Computed values

Q: What does r2SCAN+rVV10 give for a Si atom (bonded to 2 H and 2 N, and to N of the surface) of intact adsorbed SiH2(NEt2)2 on bare β-Si3N4(0001) (coverage 0.67 per nm²) (remark: the surface is metastable, as it has a lower form; partly dissociated, with a bond stretched by over 18%; at best metastable, as a reacted form is lower)?
A: The internuclear distance of the silicon-hydrogen bond is 1.47 angstrom, the shortest Si–N bond length is 1.93 angstrom, the maximum bond distance r_max(Si–N) is 2.13 angstrom, the interatomic distance of the Si-N bond (adsorbate to substrate) is 1.76 angstrom and the vertical offset Δz from the highest non-H atom of the pre-adsorption surface is 1.4 angstrom.